r2SCAN+D3(BJ)-ATM predicts that Mg4SnSiO8 (I-4, tetragonal) has a static dielectric constant of 9.0.